Calculated properties

Task: estimate the DFT (r2SCAN) result for LaCeOs2As2O2 (P4mm).
Answer: formation energy -1.87 eV per atom

Task: estimate the DFT (r2SCAN) result for ScCoGa3 (Pm-3m).
Answer: formation energy -0.47 eV per atom

Q: What does DFT (r2SCAN) give for Ir₃O₁₂Sr₄Zn (P1̄)?
A: The formation energy is -1.90 eV per atom.

Q: What does DFT (r2SCAN) give for Cu₂GaSSe₂ (Cc)?
A: The formation energy is -0.50 eV per atom.

Q: What does DFT (r2SCAN) give for AgAuPtY (F4̄3m)?
A: The formation energy is -0.69 eV per atom.

Task: estimate the r2SCAN+U result for La3Ga2CrO9 (P-3m1).
Answer: formation energy -3.06 eV per atom

Task: estimate the r2SCAN+U result for Cl₈Li₂PuSr (P1̄).
Answer: formation energy -2.19 eV per atom

Q: What does r2SCAN+rVV10 give for Ge₂Sb₂Y₅ (Cmce)?
A: The formation energy is -1.17 eV per atom.

Q: What does r2SCAN+rVV10 give for C₁₅H₁₀Cl₃HgN₃O (P1̄)?
A: The formation energy is -0.13 eV per atom.

Q: What does DFT (r2SCAN) give for Sc₅Si₆Y₅ (Amm2)?
A: The formation energy is -0.79 eV per atom.

Task: estimate the DFT (r2SCAN) result for CNbSnV (P3̄m1).
Answer: formation energy -0.42 eV per atom

Task: estimate the DFT (r2SCAN) result for CaClF₂H (P2₁/m).
Answer: formation energy -2.77 eV per atom

Task: estimate the r2SCAN+U result for 12R-Ba₄CeMn₃O₁₂.
Answer: formation energy -2.80 eV per atom

Q: What does r2SCAN+rVV10 give for Cl₆Fr₂KTm (Fm3̄m)?
A: The formation energy is -2.54 eV per atom.

Task: estimate the DFT (r2SCAN) result for Al₃GaRu₄ (Pmmm).
Answer: formation energy -0.62 eV per atom

Q: What does r2SCAN+U give for quadruple perovskite Cu₃GdMn₄O₁₂?
A: The formation energy is -1.85 eV per atom.